Computed values

[AMSET without the carriers' screening of phonons (r2SCAN's bands fitted to HSE06's, with spin-orbit coupling)] ordered Hg₀.₅Zn₀.₅As₂ (space group P4₁), temperature: 600, bands: hse06, carriers: electrons, doping: 19: share of polar phonons in the pure crystal's scattering of electrons at 600 K = 93 %, rate at which polar phonons scatter electrons in the pure crystal at 600 K = 20.8 per ps, Seebeck coefficient with 10¹⁹ electrons per cm³ at 600 K by AMSET = -188 μV/K
[DFT-r2SCAN] Mo₃C₂ (space group Pmn2₁): bulk modulus = 311 GPa
[r2SCAN+rVV10] Sn₂Se₃ (space group P3̄m1): volume = 26 Å³ per atom
[r2SCAN+rVV10] TaLiN₂(101̄4) slab (space group R3̄m): surface energy = 1.3 J/m²
[DFT-r2SCAN] Pb3Sb4O9 (space group R3c): density = 6.88 g/cm³, energy above competing phases = 46 meV/atom, cohesive energy = 4.08 eV/atom
[r2SCANh] GeWO4 (space group P213) (remark: without LO-TO splitting): highest zone-center phonon frequency = 1015 cm⁻¹
[AMSET without the carriers' screening of phonons (r2SCAN's bands fitted to HSE06's, with spin-orbit coupling)] ScAgTe₂ (space group P6₃mc), temperature: 900, bands: hse06, carriers: electrons, doping: 19: mobility of electrons at 900 K by AMSET = 9 cm²/(V s), mobility of electrons at 900 K by AMSET along the second-best axis = 13 cm²/(V s), share of polar phonons in the pure crystal's scattering of electrons at 900 K = 95 %, rate at which polar phonons scatter electrons in the pure crystal at 900 K = 211.3 per ps, mobility with 10¹⁹ electrons per cm³ at 900 K by AMSET = 9 cm²/(V s), conductivity with 10¹⁹ electrons per cm³ at 900 K by AMSET = 15 S/cm
[DFT-r2SCAN] CdSiP2 (space group I-42d): shear modulus = 43 GPa, Young's modulus = 109 GPa
[DFT-r2SCAN] InLa₂F (space group P4/nmm): volume = 28 Å³ per atom
[DFT-r2SCAN] Re₄Mo₃Al₄NaO₂₇ (space group Pmc2₁): density = 5.26 g/cm³, energy above competing phases = 69 meV/atom, cohesive energy = 5.79 eV/atom, states at Fermi level = 0.08 per eV per atom
[DFT-r2SCAN] BiInAuPt (space group P2₁/m): computed band gap = 0.0 eV
[DFT-r2SCAN] Ni₂CsTe₂ (space group I4/mmm): density = 6.19 g/cm³, energy above competing phases = 50 meV/atom, cohesive energy = 3.36 eV/atom, states at Fermi level = 0.75 per eV per atom
[DFT-r2SCAN] CdCsIBr₂(201) slab (space group P4/mmm): surface energy = 0.2 J/m²
[DFT-r2SCAN] Ni₆CuO₁₂(110) slab (space group Imm2): surface energy = 1.3 J/m²
[DFT-PBEsol] Sc₄Si₇ (space group P6̄m2): density = 3.45 g/cm³, states at Fermi level = 0.22 per eV per atom
[the Bethe-Salpeter equation for an X-ray absorption spectrum (on r2SCAN's bands)] (SF3)(BF4) (space group Cmc21): cross-section at the first peak of the S K edge by the Bethe-Salpeter equation = 1.46 Mb